CdCu₂O₄ (No. 141) | DFT-r2SCAN | distance to the next valence band 0.00 eV